First-principles data

r2SCAN+rVV10 run on Pm-3m NiAl(110) on I41/a CaMoO4(112) (remark: this method failed a lab check: work of separation) finished: interface separation energy = 0.66 J/m²
r2SCAN+rVV10 run on KMgF₃(110) with a Rh(111) overlayer (remark: this method failed a lab check: a work of adhesion's change between two substrates) finished: work of interfacial separation per unit area = 0.59 J/m², interfacial work of adhesion (bounded above by 2γ of the metal) = 0.59 J/m², contact angle = 141 degrees
r2SCAN+rVV10 run on Pmmn Cu3Al(100) on R3m InSe(0001) (remark: this method failed a lab check: work of separation) finished: interface separation energy = 0.52 J/m²
r2SCAN+rVV10 run on La(111) on Ta-ended Ta2B(001) (CuAl2 structure) finished: work of interfacial separation per unit area = 2.84 J/m², interfacial work of adhesion (bounded above by 2γ of the metal) = 1.70 J/m², contact angle = 0 degrees, interfacial spacing d = 2.81 Å
r2SCAN+rVV10 run on P-4m2 AlInP2(001) [zincblende (100)] on Fm-3m CaTe(100) finished: interface separation energy = 0.50 J/m², shortest nearest-neighbor distance across the interface = 2.87 Å, dipole potential step across the interface = 0.59 eV
r2SCAN+rVV10 run on LaInO₃(100) with a Bi(0001) overlayer (remark: this method failed a lab check: a work of adhesion's change between two substrates) finished: work of interfacial separation per unit area = 0.44 J/m², interfacial work of adhesion (bounded above by 2γ of the metal) = 0.44 J/m², contact angle = 65 degrees
r2SCAN+rVV10 run on La₂Hf₂O₇(110) [Fd3̄m] covered by Cs₂ZrCl₆(110) [Fm3̄m] finished: interface separation energy = 0.56 J/m², shortest nearest-neighbor distance across the interface = 3.00 Å, dipole potential step across the interface = 0.08 eV
r2SCAN+rVV10 run on NaF(001) with a Pd(001) overlayer (remark: this method failed a lab check: a work of adhesion's change between two substrates) finished: work of interfacial separation per unit area = 0.48 J/m², interfacial work of adhesion (bounded above by 2γ of the metal) = 0.48 J/m², contact angle = 140 degrees